Computed values

With HSE06 hybrid DFT, we obtain for the neutral Y vacancy in HfY2P3 (P-3m1) (24-atom cell) an electronic DOS in a window of about ±0.4 eV centered on the Fermi energy of 0.146 states/eV per atom.

Calculations on Bi4PdRh (P4/mmm) with HSE06 hybrid DFT yield a V/N of 25.3 A^3/atom.